{"compound": "KCuRh2Se4", "space_group": "Cmcm", "method": "r²SCAN+rVV10", "formation energy [eV atom⁻¹]": -0.42}
{"compound": "CaZn3Al2", "space_group": "P6/mmm", "method": "r2SCAN", "shear elastic modulus [GPa]": 44, "Young's modulus E [GPa]": 108}
{"compound": "MgGa2SiAs4", "space_group": "I-42m", "system": "(102) surface", "method": "r²SCAN+rVV10", "IP [eV]": 5.32}
{"compound": "Lu2O2Se", "space_group": "I4/mmm", "method": "r²SCAN+rVV10", "volume per atom [Å³/atom]": 16.3}
{"compound": "CaLaGaO4", "space_group": "Pnma", "system": "(010) surface", "method": "r2SCAN", "surface formation energy [J/m^2]": 1.24}
{"compound": "Ca2WTeO8", "space_group": "I-4", "method": "r2SCAN", "net spin moment [Bohr magnetons per atom]": 0.00}
{"compound": "PaCu2Si2", "space_group": "I4/mmm", "system": "compare: elements", "method": "RPBE", "volume V from the Hammer–Hansen–Nørskov functional (RPBE) [Å³/atom]": 16.18, "ΔEf (RPBE) [eV atom⁻¹]": -0.440, "maximum local magnetic moment (RPBE) [μ_B]": 0.00}
{"compound": "La11Rh4In9", "space_group": "Cmmm", "system": "(110) surface", "method": "r2SCAN", "surface formation energy [J/m^2]": 0.84}
{"compound": "Zr3PdBi7", "space_group": "Pnma", "method": "r2SCAN", "volume per atom [Å³/atom]": 26.0}
{"compound": "MgTi4S8", "space_group": "F-43m", "system": "(100) surface", "method": "r2SCAN", "electron work function [eV]": 5.04}
{"compound": "Ta3W4C3", "space_group": "I4/mmm", "method": "r2SCAN", "ΔE vs. competing phases [meV per atom]": 10}
{"compound": "Pb2Ta2O7", "space_group": "Ima2", "method": "HSE06", "theoretical minimum direct band gap [eV]": 3.63}
{"compound": "InSn2Sb", "space_group": "I-42d", "method": "r²SCAN+rVV10", "crystallographic density Dx [g/cm³]": 5.59, "ΔE vs. competing phases [meV per atom]": 114, "E_coh [eV atom⁻¹]": 3.08, "D(EF) [per eV per atom]": 0.01}
{"compound": "Ni3Rh3GeAs3", "space_group": "P-6m2", "method": "r2SCAN", "formation energy [eV atom⁻¹]": -0.40}
{"compound": "Ni4Ga4Sn", "space_group": "P4/nmm", "system": "(001) surface, treated as non-magnetic", "method": "r2SCAN", "surface formation energy [J/m^2]": 0.77}
{"compound": "Mn2IrAg", "space_group": "P4/mmm", "method": "revTPSS", "net spin moment [Bohr magnetons per atom]": 0.00}
{"compound": "CuMg4O5", "space_group": "C2/m", "method": "r²SCAN+U", "shear elastic modulus [GPa]": 110, "Young's modulus E [GPa]": 269}
{"compound": "Hf3ReOsHg2", "space_group": "Cmcm", "method": "r2SCAN", "shear elastic modulus [GPa]": 51, "Young's modulus E [GPa]": 134}
{"compound": "Ca2IrGa3", "space_group": "P63/mmc", "system": "(10-10) surface", "method": "r2SCAN", "adsorption energy of intact CH4 (r²SCAN) [eV]": -0.15}
{"compound": "Cu2MgTiO4", "space_group": "C2/c", "method": "r2SCAN", "shear elastic modulus [GPa]": 55, "Young's modulus E [GPa]": 147}
{"compound": "Ti12SiN16", "space_group": "I-43m", "system": "face: (1 0 0)", "method": "r2SCAN", "Wulff-averaged surface energy [J/m^2]": 1.33, "particle flatness (Wulff model)": 1, "Wulff shape elongation": 1, "formation energy of a 5-nanometer particle [eV atom⁻¹]": -1.591}
{"compound": "W2NiPt3", "space_group": "Cm", "method": "r2SCAN", "net spin moment [Bohr magnetons per atom]": 0.00}
{"compound": "Y3TaO7", "space_group": "C2221", "method": "HSE06 (on a learned potential's structures, which DFT didn't relax again where its forces were small, with any size correction from that potential's own relaxations, and in HSE06's lattice)", "Em (Cu_i, lowest-barrier path, HSE06) [eV]": 1.02}
{"compound": "CaYAlO4", "space_group": "Pnma", "method": "HSE06", "theoretical minimum direct band gap [eV]": 5.92}
{"compound": "Y6N5F", "space_group": "C2/m", "method": "r2SCAN", "crystallographic density Dx [g/cm³]": 5.86, "ΔE vs. competing phases [meV per atom]": 19, "E_coh [eV atom⁻¹]": 6.24, "D(EF) [per eV per atom]": 0.21}
{"compound": "CuMoS3", "space_group": "Pmc21", "method": "r2SCAN", "formation energy [eV atom⁻¹]": -0.55}
{"compound": "La2PbBi", "space_group": "R-3m", "method": "r²SCAN+rVV10", "shear elastic modulus [GPa]": 14, "Young's modulus E [GPa]": 37}
{"compound": "La4Co3AlO12", "space_group": "R-3c", "method": "r²SCAN+U", "net spin moment [Bohr magnetons per atom]": 0.00}
{"compound": "BC18O2F15", "space_group": "P-1", "system": "(100) surface", "method": "r²SCAN+rVV10", "surface formation energy [J/m^2]": 0.10}
{"compound": "LaNiIrAs2", "space_group": "P4/nmm", "method": "r2SCAN", "net spin moment [Bohr magnetons per atom]": 0.00}
{"compound": "Dy3YN4", "space_group": "P63/mmc", "system": "(0001) surface", "method": "r2SCAN", "remark": "4f levels left out", "IP [eV]": 3.53}
{"compound": "Ag13Te", "space_group": "P-1", "method": "r²SCAN+rVV10", "crystallographic density Dx [g/cm³]": 9.81, "ΔE vs. competing phases [meV per atom]": 19, "E_coh [eV atom⁻¹]": 3.12, "D(EF) [per eV per atom]": 0.22}